First-principles data

| crystal | space group | method | DOS within ~0.4 eV of E_F [states/eV per atom] |
|---|---|---|---|
| tantalum (Ta) | Im-3m | LDA | 1.258 |